zinc interstitial in amorphous Y$_2$O$_3$, net charge 0, mean of per-cell minimum-energy sites / r2SCAN (remark: this method missed its lab check; a learned potential made the glass) / NN distance around Zn: 2.02 angstrom
(111) facet of In$_2$O$_3$ in the bixbyite structure, hydroxylated to 3.4 bridging OH per nm², N atom (in C12H33HfN4; bonded to H, 2 C and Hf; donating an H bond to O) of reacted Hf(NEtMe)4 (turned into C12H33HfN4 (with H from the slab, on O)), surface coverage 0.56 nm⁻² / r²SCAN on r²SCAN+rVV10 geometries (remark: other products may be lower) / ground-state Bader charge of N: -1.24 e / Bader atomic charge q(N) in the core-hole final state, hole charge counted: -1.23 e / gain in QTAIM electron population of the adsorbate due to the core hole (exaggerates the charge transfer): 0.14
WN (Pm-3m), Nb migration by the interstitial mechanism / RPBE on r²SCAN geometries (remark: not checked against measurements; a lower path may be missing) / migration energy along [001]: 6.54 eV / upper bound on the migration barrier for three-dimensional diffusion: 7.16 eV / formation energy of the highest transition state for Nb migration, referenced to bulk Nb: 6.00 eV
α-cristobalite SiO$_2$(101) surface with 4.9 single silanol groups/nm², reaction O-Sn(NMe2)3* + N2H4 → O-Sn(NMe2)2(NHNH2)* + HNMe2 (co-reactant's ligand exchange; following O-H* + Sn(NMe2)4 → O-Sn(NMe2)3* + HNMe2; the grafted Sn is bonded to one O of the surface), slab area 1.63 nm² per cell / rev-vdW-DF2//r²SCAN+rVV10 (remark: r2SCAN+rVV10 missed its lab check on barriers; a barrierless path may exist) / E$_{act}$ (adsorbed reactants → TS): 0.05 eV / transition-state energy relative to the separated reactants: -0.77 eV / ΔE‡_rev (adsorbed products → TS): 0.00 eV / overall ΔE‡ including the desorption step (greatest rise from any state to any that follows it): 0.74 eV
hafnon (HfSiO$_4$), N dopant on an O site next to a La dopant on a Hf site, charge 0, Cs symmetry, local vibrational mode: the only one, mainly a stretch of Si-N, in a phonon gap / RPBE at r²SCAN's lattice (remark: its lab check passed, but had no case like this) / vibrational frequency in the harmonic approximation: 860 cm^-1
an O vacancy near the interface of SiO2 on Si0.5Ge0.5(001) strained to Si, 5.7 Å into the amorphous SiO2 from interface 1, total charge 0, reaction: Si-Si + H2 → Si-H + H-Si / HSE06 + transition-state theory with a kT/h prefactor (remark: one path at one site in one model; not checked against measurements) / log10(k$_{rev}$/s⁻¹) with zero-point energy correction at 125 °C: -30.5 / log10(k$_{rev}$/s⁻¹) with zero-point energy correction at 400 °C: -12.5
adsorbate-free W (110) facet, surface W atom (bonded to 10 W, and to Al of the adsorbate; level with the adsorbate-free surface's top heavy atom; one of 4 alike) beside the adsorbed product of the step AlMe2* → AlMe* + Me* (earlier: AlMe3 monomer dissociates at its bond to Me), surface coverage 0.88 nm⁻² / r²SCAN on r²SCAN+rVV10 geometries (remark: the product may have lower forms) / ground-state Bader charge of W: -0.40 e / Bader atomic charge q(W) in the core-hole final state, hole charge counted: -1.02 e / peak-to-peak variation of the initial-state tungsten 4f7/2 shift among like atoms: 0.32 eV
the reaction CH3CH2CH2CH3* → CH3CH2CH2CH2* + H* on Ir(100) / optB88-vdW//rev-vdW-DF2 (remark: the same calculation in rev-vdW-DF2 missed its lab check) / reaction barrier measured from the adsorbed reactant: 0.50 eV / transition-state energy referenced to the vapour-phase reactant: -0.14 eV
interstitial O near the interface of amorphous HfO2 on amorphous In2O3, 1.0 Å into the amorphous In2O3 from interface 1, bonded to 1 Hf + 2 In at charge +2, bonded to 2 Hf + 2 In at charge -2 / HSE06 (remark: one site in one model; a metastable level; the glass itself may hold the carrier; the defect moves or rebonds away from this site; not converged with the cell's size; this method missed its lab check; includes rebonding) / vertical charge transition level above the VBM of amorphous In$_2$O$_3$ (charge +1 → 0): 2.86 eV / relaxation energy after the vertical transition from charge +1 to 0: 2.16 eV / vertical charge transition level above the VBM of amorphous In$_2$O$_3$ (charge 0 → +1): 0.00 eV / relaxation energy after the vertical transition from charge 0 to +1: 0.70 eV / ΔQ (+1/0): 14.7 amu^½ Å
SrTiO$_3$ with an amorphous structure, reaction Sr-O + NH3 → Sr-NH2 + H-O of one molecule with one Sr-O bond, at one 2.54 Å bond picked for a low transition state, with the attacked Sr bonded to 6 O, and the leaving O to 1 Ti and 3 Sr at angles of 98°, 109° and 133° to the bond, with the molecule beside it, before it reacts / r²SCAN+rVV10 (remark: a learned potential made the glass; other bonds change too) / Bader charge on the attacked Sr atom: 1.62 e / leaving O Bader charge: -1.31 e / Bader charge on the N atom of the molecule: -1.34 e / Bader charge on the transferred H atom: 0.42 e
a-In–Ga–Zn–O with cation ratio In:Ga:Zn = 2:1:3, In atom (with a share of the trapped electrons; neighbours O at 2.16, 2.17, 2.25, 2.26 and 2.61 Å; nearest metal Zn at 2.62 Å; 2.06 Å from the defect) at an O vacancy (charge 0; the missing O was bonded to 2 In and 1 Zn; nearest metals Zn at 1.3 Å, In at 2.1 Å, In at 2.2 Å, Ga at 2.9 Å and Ga at 3.0 Å) / r²SCAN ΔSCF (remark: not checked against measurements; a learned potential made the glass) / core-electron binding energy shift ΔCEBE of In 3d from the In mean in the defect-free film: -0.57 eV
Os$_2$Al$_3$ (No. 139), free-standing (101) slab, 0.36 nm thick,, atomic layers: 6, termination: Al on both faces, as-cut spacing to next Al layer: 0.59 Å, temperature: 300 K, transport direction: [1$\bar{1}$$\bar{1}$] / r2SCAN (remark: not checked against measurements) / ballistic Landauer conductance per width: 1.27 G₀/nm / Sharvin conductance per unit cross section G$_{Sh}$/A: 0.269 ×10¹⁵ S/m² / conductance per unit cross section relative to bulk in the ballistic limit: 0.898 / fraction of bulk conductivity at the same constant scattering time: 0.501
amorphous In-Ga-Zn oxide (In:Ga:Zn = 2:1:2), In atom (with a share of the trapped electrons; neighbours O at 2.03, 2.16 and 2.19 Å; nearest metal Zn at 2.69 Å; 1.64 Å from the defect) at an O vacancy with one H 3.5 Å away (charge -1; as H on metal; the missing O was bonded to 2 In and 1 Zn; the metals nearest to the vacant site are In at 1.6 Å, Zn at 1.7 Å, Zn at 1.8 Å, In at 3.6 Å and Zn at 4.0 Å) / r2SCAN (remark: such values missed their lab check, which had only other elements; a learned potential made the glass; metals trap two of the electrons, and in HSE06 such forms are almost never as stable as charge +1) / QCC C_Q for In-115: -353 MHz / quadrupolar asymmetry: 0.55
a-Al$_2$O$_3$ on a-InGa$_3$Zn$_2$O$_8$, Zn atom (bonded to 4 O at 2.00 to 2.05 Å; bonded to the added O; 5.9 Å into the amorphous InGa3Zn2O8 from the interface) at interstitial O (charge -2; 6.5 Å into the amorphous InGa3Zn2O8 from the interface) in a stack / r²SCAN ΔSCF on HSE06 geometries (remark: atoms' shifts narrowly missed their lab check; one small model of the interface; includes a wider rearrangement of the stack; atoms move off their sites) / Zn 2p BE shift (reference: mean peak position inside the amorphous InGa$_3$Zn$_2$O$_8$, defect absent): -0.04 eV
alpha-GaN, Pt at an interstitial site, charge +3, spin 1/2, about C1 symmetry, nucleus: Pt with 6 N at 2.05 to 2.40 Å and 4 Ga at 2.40 to 2.71 Å, part of the defect and with the most spin / DD-PBE0 on HSE06 geometries (remark: this charge is never the stable one) / spin-up minus spin-down electron count in the atom's Voronoi cell: 0.461 electrons
cleavage of SiH$_4$* into SiH$_3$* and H* on the (0001) face of ruthenium predosed with 3.1 Me-amd per square nanometre, 1.59 nm² cell, Me-amd: N,N'-dimethylacetamidinate / RPBE//rev-vdW-DF2 (remark: an adsorbed state may be short-lived; it may split as it lands) / reaction barrier measured from the adsorbed reactant: 0.01 eV
InGaZnO$_4$ (No. 10), In-site vacancy next to a Mg dopant on a Zn site, cations ordered, In site, first shell of 6 O with mean distance 2.19 Å, m$_{tot}$ = 1 μB at q = -2 and 0 μB at q = -3 / HISS (remark: the same atoms are lower as another defect; the pair isn't bound at some charges; from an extrapolated curve; such barriers missed their lab check, and real ones can be far lower) / classical activation energy for hole capture at charge -3, from the CC diagram: 0.14 eV
Ti-O bond breaking by H$_3$PO$_4$(aq) in TiO$_2$ modeled as a Ti(OH)F$_2$-OTi(OH)$_3$ cluster, 3 additional explicit water molecules, 1 M etchant, pathway in which the metal first binds the incoming group / ωB97M-V/C-PCM//B3LYP-D4 (remark: this method missed its lab check; the change with temperature is unreliable; the metal has fewer neighbors than in many solids, so may react far more easily than its film; the metal may hold too few waters; ωB97M-V's barriers on metals are below measured ones; forms with a further bridge, which can be much lower, were left out) / log10 of the per-bond transition state theory rate in s⁻¹ at 80 °C in 1 M etchant: 1.9 / log10 of the per-bond transition state theory rate in s⁻¹ at 160 °C in 1 M etchant: 3.9
palladium interstitial in amorphous Si$_3$N$_4$, averaged over the lowest-energy site in each cell / r2SCAN (remark: not checked against measurements; a learned potential made the glass; the guest binds to a flaw of the glass in some cells; charge or spin leaves the guest in some cells) / (0/-) CTL above the VBM: 2.28 eV
transition state of fluorine in-diffusion at the Si–Ti-terminated TiSi(210) surface, axes b < c < a, 1.0 F atoms/nm², between its most stable site on the surface and that up to 2.15 Å deep / rev-vdW-DF2 / height h of F above the top atoms of the bare surface: -1.16 angstrom / distance from the fluorine atom to its nearest titanium neighbor: 2.00 angstrom / distance from the fluorine atom to its nearest silicon neighbor: 2.36 angstrom / partial charge on F from Bader analysis: -0.87 e
C-doped Pca2₁ HfO$_2$ with C substituting on 1.56% of the anion sublattice and compensating O vacancies on 1.56% of O sites, unstrained Hf$_{32}$CO$_{62}$ supercell / r2SCAN (remark: not checked against measurements) / average high-frequency dielectric constant ε$_∞$: 4.83
SnF$_4$ (001), reaction Sn* + 4 F* + PEt3(g) → Sn vacancy + SnF4(PEt3)(g) at a top Sn atom (originally bonded to 6 F), 1.65 nm^2 surface supercell / rev-vdW-DF2//r²SCAN+rVV10 (remark: not checked against measurements) / overall reaction energy, normalised to the number of atoms removed: 1.74 eV
Ta (Im-3m), randomly placed W atoms on Ta sites, 12.0 per 100 lattice sites / PBEsol / theoretical density: 17.5 g/cm3 / relative volume difference from the pristine crystal with the same number of sites (uncertain by 0.5 percentage points or more): -1.6 %
subsurface interstitial F under the Pd(111) surface, the most weakly bound atom of an adsorbed layer of 5.0 F atoms/nm² (3 per cell), with the others left on the surface, most stable site 2.15 to 4.3 Å deep / rev-vdW-DF2 (remark: a host atom moved far off its site) / height h of F above the top atoms of the bare surface: -2.75 angstrom / distance from the fluorine atom to its nearest palladium neighbor: 2.05 angstrom / r(F···F) to the closest other F in the layer: 4.78 angstrom / partial charge on F from Bader analysis: -0.63 e
a-ZrO$_2$ on a-Al$_2$O$_3$, Al atom (bonded to 3 O at 1.79 to 1.94 Å; 1.6 Å from the defect's centre; 4.1 Å into the amorphous Al2O3 from the interface) at an O vacancy (charge 0; 3.0 Å into the amorphous Al2O3 from the interface) in a stack / r²SCAN ΔSCF on HSE06 geometries (remark: atoms' shifts narrowly missed their lab check; one small model of the interface; the frozen core made Al's shifts 12% off in test molecules) / Al 2p binding energy shift with respect to the same atom without the defect: -1.21 eV
Mn_W at the coincidence interface of tetragonal WSi$_2$(110) with 3C-SiC(111) terminated by Si, area per solute 0.71 nm², supercell with 4:9 surface cells, rotation angle 0.2°, in-plane strains in SiC of -1.7% and -2.5% / r2SCAN (remark: not checked against measurements; an idealized interface, with no sites tried inside the SiC; includes a transfer of charge that parted faces wouldn't have) / free-surface segregation energy E$_{seg}$^FS (solute on the SiC fracture surface, referenced to a substitutional site in bulk WSi$_2$, negative if bound): 0.03 eV
alpha-AlF3 (R-3c), C on F's site / r2SCAN / Bader charge of the C atom in charge state +5: 2.63 e
near-interfacial O vacancy in the Al$_2$O$_3$/In$_{0.5}$Ga$_{0.5}$As(001) heterostructure (As-terminated substrate), 3.6 Å into the amorphous Al2O3 from interface 2, the lower As-terminated (001) face of In0.5Ga0.5As against Al2O3, at a site bonded to 3 Al / HSE06 (remark: one site in one model; a metastable level; includes a wider rearrangement of the stack; not converged with the cell's size; this method missed its lab check; includes rebonding) / ΔQ (+1/0): 5.7 amu^½ Å
a-In–Ga–Zn–O with cation ratio In:Ga:Zn = 2:3:1, O atom (of a hydroxyl; neighbours Ga at 2.02 Å (which has 5 O), Ga at 2.06 Å (5 O), Zn at 2.06 Å (5 O); H at 0.985 Å; 0.98 Å from the defect) at interstitial H (charge +1; as a hydroxyl; nearest metals Ga at 2.6 Å, Zn at 2.6 Å, Ga at 2.6 Å, Ga at 2.9 Å and Ga at 3.3 Å), broadening of 1 eV, energy axis shifted so the ZnO peak matches experiment / LAK with a full core hole on r²SCAN geometries (remark: such values missed their lab check; a learned potential made the glass) / oxygen K-edge photoabsorption onset (defined by σ reaching 0.25 Mb): 534.11 eV / centre of gravity of the oxygen K-edge X-ray absorption spectrum over 528–548 eV: 539.90 eV / O K-edge XAS peak position (1st of 3 peaks): 536.2 eV / energy of the 2nd of 3 maxima in the oxygen K-edge X-ray absorption spectrum: 537.9 eV / O K-edge absorption peak energy (3rd of 3 peaks): 543.0 eV
one adsorbed Ta atom on an Mo(100) substrate / r²SCAN+rVV10 (remark: this method missed its lab check on metal adatoms; the slab's magnetism may be an artefact) / adatom binding energy relative to the free atom (negative = bound): -7.972 eV
otherwise H-covered AlN(0001), reaction C2H5* → H* + C2H4(g) (β-hydride elimination; the group's β H atom goes to a surface Al atom that is two bonds from its site) at two neighbouring top atoms (Al-C2H5 and Al-H), H on three top atoms in four, 1.00 nm² cell / transition-state theory on r²SCAN+rVV10 (remark: not checked against measurements; the products lie above the transition state) / log10(k/s⁻¹) at 1100 °C: 10.1 / log10(k/s⁻¹) at 1350 °C: 10.7 / log10(k/s⁻¹) at 1600 °C: 11.1
amorphous Ga-Zn-O with Ga:Zn = 2:1, O atom (neighbours Ga at 1.83 Å (which has 3 O), Ga at 1.98 Å (5 O), Ga at 2.07 Å (5 O); 2.87 Å from the defect) at an O vacancy (charge 0; the missing O was bonded to 2 Ga and 1 Zn; nearest metals Ga at 1.5 Å, Ga at 1.6 Å, Zn at 1.6 Å, Zn at 3.7 Å and Ga at 3.8 Å) / LAK with a full core hole on r²SCAN geometries (remark: such values missed their lab check; a learned potential made the glass) / O K-edge onset energy relative to that of the same atom in the defect-free cell: -0.68 eV / defect-induced shift of the same atom's O K-edge absorption centroid: 0.03 eV